Calculated properties

With r2SCAN+rVV10, we obtain for ZrSnBi (P4/nmm, #129) a resistivity times mean free path along worst axis of 54.2 ×10⁻¹⁶ Ω m².
Calculations on Dy3Cu3Sb4 (I-43d, #220) with DFT-r2SCAN yield an elastic constant (C11) of 160 GPa, an elastic constant (C12) of 46.5 GPa and an elastic constant (C44) of 55.7 GPa.
With DFT-r2SCAN, we obtain for ScIrAl (Pnma) a volume of 17.1 Å³ per atom.
Calculations on Cs2TiP2 (Ibam, #72) with r2SCAN+rVV10 yield an electrons per atom (filled shells, Cs 5p) of 5.9, a band centre from the valence band top (filled shells, Cs 5p) of -9.58 eV, an electrons per atom (filled shells, Ti 3d) of 2.7, a band centre from the valence band top (filled shells, Ti 3d) of -1.95 eV, an electrons per atom (filled shells, P 3p) of 4.3 and a band centre from the valence band top (filled shells, P 3p) of -1.84 eV.
With DFT-r2SCAN, we obtain for BaBeAsH (P4/nmm) a bulk over shear modulus of 1.55, a longitudinal sound speed of 4.53 km/s, a transverse sound speed of 2.67 km/s, a mean sound speed of 2.96 km/s, a Debye temperature of 328 K and a minimum lattice thermal conductivity of 0.76 W/(m K).
With r2SCAN+rVV10, we obtain for USe2I2 (P-1, #2) a mean electron mass of 16.00 electron masses.
With DFT-r2SCAN, we obtain for Sc2CoAg (P4/mmm) a states at the Fermi level of 0.57 per eV per atom.
Calculations on NbCoRh (Ima2, #46) with DFT-r2SCAN yield a mean Bader basin volume (Nb) of 13.3 Å³, a mean Bader basin volume (Co) of 11.7 Å³ and a mean Bader basin volume (Rh) of 17.3 Å³.
With DFT-r2SCAN, we obtain for Mg2Ga2Sn (P4/mbm) an energy of formation of -0.06 eV per atom.
With DFT-r2SCAN, we obtain for RhSn (P6_3/mmc, #194) a permittivity at 633 nm (ε1) of -9.2 and a permittivity at 633 nm (ε2) of 13.
Calculations on InSnTe (R-3m, #166) with r2SCAN+rVV10 yield a shear modulus of 14.9 GPa, a Young's modulus of 37.9 GPa, a Poisson ratio of 0.27, a density of 5.58 g/cm³, a hydrostatic bulk modulus of 26.4 GPa and a universal anisotropy index of 0.61.
Calculations on SrCaCu2Ga2 (P-3m1) with DFT-r2SCAN yield an interband ε2 (0.5 eV) of 49, an interband ε2 (0.75 eV) of 34, an interband ε2 (1 eV) of 21, an interband ε2 (1.25 eV) of 23, an interband ε2 (1.5 eV) of 19 and an interband ε2 (2 eV) of 6.9.
With r2SCAN+U, we obtain for Mn2Pt2O7 (Fd-3m, #227) a log moment slope with log volume of 0.71 and a hydrostatic bulk modulus of 184 GPa.
Calculations on Ra2SrOsO6 (I4/m, #87) with DFT-r2SCAN yield a net moment of 0.00 μB per atom.
With r2SCAN+rVV10, we obtain for ordered Mg0.2Hg0.8S (I-4m2, #119) an elastic constant (C11) of 87.0 GPa, an elastic constant (C12) of 42.5 GPa, an elastic constant (C13) of 56.3 GPa, an elastic constant (C33) of 69.5 GPa, an elastic constant (C44) of 21.7 GPa and an elastic constant (C66) of 8.0 GPa.
With DFT-r2SCAN, we obtain for CaCu6In6 (Immm, #71) a reflectance (450 nm) of 66 %, a reflectance (550 nm) of 68 %, a reflectance (633 nm) of 68 % and a reflectance (650 nm) of 67 %.
Calculations on Sc2TaIr9 (P4/mmm) with DFT-r2SCAN yield a nearest neighbours (Ir–Ir) of 2.73 Å, a nearest neighbours (Ta–Ir) of 2.73 Å and a nearest neighbours (Sc–Ir) of 2.77 Å.
With DFT-HSE06, we obtain for BaCeCu2Cl8 (P-3, #147) a theoretical least direct gap of 1.50 eV, a theoretical band gap with spin-orbit coupling of 1.31 eV and a theoretical least direct gap with spin-orbit coupling of 1.32 eV.
Calculations on Cr2AlB6 (P6/mmm, #191) with DFT-r2SCAN yield a plasma frequency of 3.32 eV, a rms Fermi velocity of 4.24 ×10⁵ m/s, a resistivity times mean free path of 20.4 ×10⁻¹⁶ Ω m², a lowest plasma frequency of 2.93 eV, a highest plasma frequency of 3.49 eV and a resistivity times mean free path along best axis of 19.7 ×10⁻¹⁶ Ω m².
With DFT-r2SCAN, we obtain for IrPt2Al3 (P4/mmm, #123) an interband ε2 (3 eV) of 9.9 and an interband ε2 (5 eV) of 6.5.
With r2SCAN+rVV10, we obtain for C7H5F2NO (P2_1, #4) a field gradient Vzz (O) of -14.1 ×10²¹ V/m², a field gradient's asymmetry (O) of 0.27, a quadrupole coupling size (O) of 8.74 MHz, a highest NQR line (O) of 2.59 MHz, a field gradient Vzz (N) of -7.33 ×10²¹ V/m² and a field gradient's asymmetry (N) of 0.50.
Calculations on Ca4MnN4 (Pnma, #62) with DFT-r2SCAN yield a gap slope with pressure of -5.1 meV/GPa, a theoretical gap slope with log volume of 0.34 eV, a theoretical least direct gap slope with log volume of 0.34 eV, a log moment slope with log volume of 0.47 and a hydrostatic bulk modulus of 67.2 GPa.
Calculations on Ti6GaSn2 (P-62m, #189) with DFT-r2SCAN yield a field gradient Vzz (Ga) of -3.09 ×10²¹ V/m², a field gradient's asymmetry (Ga) of 0.08, a quadrupole coupling size (Ga) of 12.8 MHz, a highest NQR line (Ga) of 6.40 MHz, a field gradient Vzz (Sn) of 13.6 ×10²¹ V/m² and a field gradient's asymmetry (Sn) of 0.03.
With DFT-r2SCAN, we obtain for La6AgZn3 (P2_1/m, #11) a volume of 28.1 Å³ per atom.